| Crystal | Symmetry | Case | Method | Remark | Result | experimental value |
|---|---|---|---|---|---|---|
| ScNbRu2 | Fm-3m | - | PBEsol | - | volume per atom 16 Å3/atom | - |
| MnBi2Te4 | - | ultrathin sheet | r²SCAN+rVV10 | - | largest on-site spin moment 4.333 μ_B | - |
| FeCoPdNi | Pmmm | - | PBEsol | - | formation energy 0.0 eV/atom | - |
| ordered Ta0.5Nb0.5N | Imm2 | 3 + 3 superlattice | LDA | doubtful: it includes the strain energy of another functional's geometry | formation energy -1.8 eV/atom | - |
| CoNiGe4 | P4/mmm | - | AM05 | - | computed band gap 0.0 eV | - |
| SrCaN | P2/c | 2 + 2 superlattice | optB88-vdW | - | N(E) within ~0.4 eV of EF 0.324 states/eV per atom | - |
| C15 ZrIr2 | - | - | PET-OMAD-S (machine-learned potential) | - | formation energy -0.7 eV/atom | - |
| K2La2BiSb | Imm2 | 1 + 1 superlattice | LAK | - | N(E) within ~0.4 eV of EF 0.494 states/eV per atom | - |
| wurtzite mercury(II) selenide | - | - | WC | - | computed band gap 0.0 eV | HgSe (F-43m): band gap 0.0 eV (zero-gap material) |
| CdSnNP | P3m1 | - | PET-OMat-S (machine-learned potential) | - | formation energy 0.3 eV/atom | - |
| ordered Zn0.5Cd0.5O | Cm | - | PBE | - | volume per atom 15 Å3/atom | - |
| Fe2SiP | Pmc21 | - | SevenNet-l3i5 (machine-learned potential) | - | volume per atom 11 Å3/atom | - |
| AlVSe2S2 | P2/m | 2 + 2 superlattice | PBE+D3(BJ) | - | mass per unit volume 4.335 g/cm3; average nearest-neighbor distance ⟨dNN⟩ 2.374 Å; lattice parameter a 6.007 Å; b lattice parameter 3.287 Å; unit-cell edge length c 11.64 Å; cell angle beta (conventional cell) 90.43 deg | - |
| InTe | - | sheet | PBE+D3(BJ) | - | formation energy -0.2 eV/atom | - |
| Ga2AlBN2As2 | Pm | 1 + 1 superlattice | AM05 | - | N(E) within ~0.4 eV of EF 0.100 states/eV per atom | - |
| GaSbAl2N2As2 | P3m1 | 2 + 2 superlattice | PBEsol | - | mass per unit volume 4.731 g/cm3; average nearest-neighbor distance ⟨dNN⟩ 2.111 Å; lattice parameter a 3.818 Å; unit-cell edge length c 23.54 Å; average bond length from Ga to its 3 closest atoms 2.254 Å; average bond length from Sb to its 3 closest atoms 2.245 Å | - |